crystal; symmetry; theory; E_f [eV/atom]
Cs₂F₁₂KV₃; P1̄, no. 2; r2SCAN+U; -3.23
B₄Ca₂PtRh₄; Fmmm, no. 69; r2SCAN; -0.73
AlCu₇Se₈; C2, no. 5; r2SCAN; -0.34
Cl₆LaPbRb; P3̄1c, no. 163; r2SCAN+rVV10; -2.20